DFT results

Calculations on Cu1 Ni3 P4 Sr2 (P-4m2, no. 115) with PET-OMat-S (machine-learned potential) yield a ΔH<sub>f</sub> of -0.72 eV atom⁻¹.
Calculations on FeC4O4 (Ibam) with CAM-B3LYP yield a computed E<sub>gap</sub> of 6.12 eV.
Calculations on Cu3 Ni1 Ru1 (Imm2, no. 44) (under +3.38% shear between [010] and [100]) with r²SCAN+rVV10 yield a density of states within about 0.2 eV of the Fermi energy of 0.881 states/eV per atom.
With r²SCAN, we obtain for Br3 Cs1 Mn1 (Pm-3m, no. 221) a net magnetization of 0.00 μB/atom.
With r²SCAN, we obtain for C4 Mo1 Si3 (Fmm2, no. 42) (Amm2-type ordering) a calculated density of 4.234 g/cc, an average nearest-neighbor distance ⟨d<sub>NN</sub>⟩ of 1.919 Å, a lattice parameter along the a axis of 6.329 Å, a cell parameter along the b axis of 6.330 Å and a c of 8.938 Å.
Calculations on Al1 B3 N4 (Imm2, no. 44) with PET-MAD-S 1.6+D3(BJ) (machine-learned potential) yield a ΔH<sub>f</sub> of -0.99 eV atom⁻¹.
Calculations on Ag1 C4 Cu1 N6 (Amm2, no. 38) ((001) biaxial strain, ε<sub>∥</sub> = +2%, ε<sub>⊥</sub> = 0) with PBEsol yield a computed E<sub>gap</sub> of 2.22 eV.
Calculations on Ag1 I6 Mn1 Sn1 Tl1 (R3, no. 146) with optPBE-vdW yield a maximum local spin moment of 4.321 Bohr magnetons and a 50th-percentile optical transition energy of 4.011 eV.
Calculations on C18H14N2O2S2 (P21/c) with optB88-vdW (remark: doubtful: it includes the strain energy of another functional's geometry) yield a ΔH<sub>f</sub> of -0.11 eV atom⁻¹.
With PET-OMat-S (machine-learned potential), we obtain for Br6 K1 Re1 (R-3, no. 148) a volume per atom of 36.0 Å3/atom.
Calculations on S1 Se1 Zr1 (P6<sub>3</sub>mc, no. 186) with r²SCAN+rVV10 yield a m<sub>e</sub>* of 0.69 m_0.
Calculations on Hf5Co (Cmmm) with HSE06 yield a computed E<sub>gap</sub> of 0.00 eV.
With PBEsol, we obtain for Co2 Ni1 Pd1 (P3m1, no. 156) (remark: doubtful) an E<sub>MCA</sub> (positive: easy axis, negative: easy plane) of 0.090 meV atom⁻¹ and a magneto-crystalline anisotropy energy (MAE) per volume (positive values favour an easy axis) of 1.244 MJ/m³.
With HSE06+D3(BJ), we obtain for C<sub>13</sub>H<sub>9</sub>NSe (P2<sub>1</sub>2<sub>1</sub>2<sub>1</sub>, no. 19) (at a pressure of 1 GPa) a computed minimum vertical band gap of 3.160 eV.
Calculations on Co4 Ge1 Mn2 Sb1 (P4/mmm, no. 123) with r²SCAN yield a volume per atom of 12.4 Å3/atom.
Calculations on Re2 S4 Te2 V1 (P3m1, no. 156) with r²SCAN+D3(BJ) yield a calculated density of 7.068 g/cc, an average nearest-neighbor distance ⟨d<sub>NN</sub>⟩ of 2.485 Å, a lattice parameter along the a axis of 3.358 Å, a c of 19.41 Å and a ⟨d⟩ from the Re site to its 6 NNs of 2.403 Å.
Calculations on Ca1 Cu3 Pd1 Zn2 (Fmm2, no. 42) (-1.6% isotropic strain within the (001) plane) with PBEsol yield a strain energy per atom of 4.744 meV atom⁻¹ and an average in-plane stress (σ<sub>xx</sub> + σ<sub>yy</sub>)/2 (tensile > 0) of -3.221 GPa.
Calculations on Cd2 Hg1 Mg1 S4 (I-42m, no. 121) with r²SCAN+D3(BJ) yield a 50th-percentile optical transition energy of 6.096 eV.
With r²SCAN, we obtain for As1 Bi1 Sb2 Sc4 (P2/m, no. 10) (at a pressure of 1.5 GPa) a longest As–neighbour distance in the first coordination sphere of 2.812 Å and a (V − V<sub>0</sub>)/V<sub>0</sub> of -1.981 %.
With r²SCAN, we obtain for Cu4 Mg3 Sn1 (I4/mmm, no. 139) (using the Mg<sub>3</sub>Cu<sub>4</sub>Al cell parameters) a compression modulus of 112 GPa.
Calculations on Au6 Cs1 Fr1 Se4 (C2/m, no. 12) with r²SCAN yield a volume per atom of 31.9 Å3/atom.
Calculations on Cs1 Fe1 Mn1 O6 (P-31m, no. 162) with BEEF-vdW (remark: not the ground state) yield a density of states within about 0.4 eV of the Fermi energy of 0.425 states/eV per atom, an electron spin polarization in an energy window around E<sub>F</sub> of 63.70 % and a maximum local spin moment of 1.824 Bohr magnetons.
Calculations on Ga2 Mn1 S4 (P-3m1, no. 164) with rVV10 (remark: not the ground state) yield an elastic stiffness constant C<sub>13</sub> of 17.11 GPa, an elastic stiffness constant C<sub>33</sub> of 59.44 GPa, an elastic stiffness constant C<sub>44</sub> of 11.32 GPa, a maximum local spin moment of 4.270 Bohr magnetons and a Poisson's ratio (Voigt–Reuss–Hill average) of 0.285.
Calculations on Li1 O6 Sc1 Ti2 (R3, no. 146) with HSE06 yield a lattice parameter along the a axis of 5.132 Å, a c of 13.66 Å, a calculated density of 3.894 g/cc and an average nearest-neighbor distance ⟨d<sub>NN</sub>⟩ of 1.901 Å.